DFT results

A neutral native Zn interstitial in Hg<sub>3</sub>Se<sub>4</sub>Te<sub>2</sub>Zn<sub>3</sub> [Cm] (36 atoms per supercell) was studied in DFT-HSE06, where its calculated maximum gap around the Fermi energy equals 0.471 eV and its calculated energy separation between the highest filled and lowest empty states equals 0.471 eV.

AlAs<sub>4</sub>GaIn<sub>2</sub> [I-42m] was studied in r2SCAN+rVV10, where its calculated maximum gap around the Fermi energy equals 0.825 eV and its calculated energy separation between the highest filled and lowest empty states equals 0.825 eV.